Task: estimate the HSE06-D3(BJ)//r²SCAN+rVV10 result for the etch step F2(g) → F (on a further Si) + F (on a further Si and its neighbour Si), with the surface's Si-Si parted (the first reaction of F2 near the C-Si dimer bond of (*Si)2(*SiF)CF; C in place of the reacting Si atom) on F-Si(100) surface (2×1, 1 F on each dimer atom) (1.18 nm² cell) (remark: r2SCAN+rVV10 missed its lab check on barriers; another bond may react more easily).
Answer: activation barrier relative to the adsorbed reactants 0.09 eV, ETS (relative to separated reactants) 0.02 eV, reverse barrier height 5.81 eV and overall barrier height (largest energy of any state relative to any preceding state) 0.09 eV

Task: estimate the HSE06-D3(BJ)//r²SCAN+rVV10 result for the reaction O-Mo(NtBu)2(NMe2)* + H2O → O-Mo(NtBu)2(OH)* + HNMe2 (co-reactant's ligand exchange; following O-H* + Mo(NtBu)2(NMe2)2 → O-Mo(NtBu)2(NMe2)* + HNMe2; the grafted Mo is bonded to one O of the surface) on hydroxylated α-cristobalite SiO2(101) with 4.9 single silanols per nm² (1.63 nm² cell) (remark: r2SCAN+rVV10 missed its lab check on barriers).
Answer: activation barrier relative to the adsorbed state 0.59 eV, TS energy vs. separated reactants -0.14 eV, activation energy of the reverse reaction starting from the adsorbed products 0.54 eV and effective energy barrier including the desorption step (largest climb from any state to any later state) 0.85 eV